DFT results

compound & symmetry & system & method & remark & result \\
\hline
La2AsTe & P4/mmm & neutral Te interstitial, 32-atom cell & r2SCAN & - & density of states within about 0.4 eV of the Fermi level 0.391 states/eV per atom \\
HfCo6Ge4Si2 & P312 & Pb substituting for Ge (site 1 of 3), 1 in 12 & HISS & doubtful: the cells may differ in a second way, such as a distortion that only some of them made, so their differences needn't come from the stated change & density of states within about 0.4 eV of the Fermi level 0.281 states/eV per atom \\
Zr4Ag & I4/mmm & neutral Zr-on-Ag antisite defect (Zr_Ag), cell size N_atoms = 25 & OFR2 & - & density of states within about 0.4 eV of the Fermi level 1.227 states/eV per atom \\
Sr3Ti2AlO9 & P-3m1 & neutral Ti vacancy (V_Ti), cell size N_atoms = 45 & r2SCAN+rVV10 & - & density of states within about 0.4 eV of the Fermi level 0.644 states/eV per atom \\
Ta2CrFe & Fm-3m & neutral Ta vacancy (V_Ta), cell size N_atoms = 32 & optB86b-vdW & - & density of states within about 0.4 eV of the Fermi level 0.862 states/eV per atom; largest spin moment on one atom 0.001 μB \\
TaGe & F-43m & - & BEEF-vdW & - & density of states within about 0.4 eV of the Fermi level 0.866 states/eV per atom \\
TiCu3Te3Se & R3m & S substituting for Te, 1 in 12 & PBEsol & - & density of states within about 0.4 eV of the Fermi level 0.604 states/eV per atom \\
BiSb2Te4 & R-3m & neutral Te vacancy (V_Te) (6-fold site), cell size N_atoms = 28 & MS1 & - & density of states within about 0.4 eV of the Fermi level 0.235 states/eV per atom \\
TaW4Si10 & I4/mmm & Ge substitutional on Si (Ge_Si) (site 5 of 5), 10% Ge substitution & LDA & - & density of states within about 0.4 eV of the Fermi level 0.180 states/eV per atom \\
Y2FePt3Ge4 & P-4m2 & - & optB88-vdW & - & density of states within about 0.4 eV of the Fermi level 0.525 states/eV per atom \\
1T-PtSe2 & - & Mg substitutional on Pt (Mg_Pt), 16.7% Mg substitution & vdW-DF3-opt2 & - & density of states within about 0.4 eV of the Fermi level 0.317 states/eV per atom \\
MgAg2TeSe4 & Imma & - & HSE06 & - & density of states within about 0.4 eV of the Fermi level 0.159 states/eV per atom \\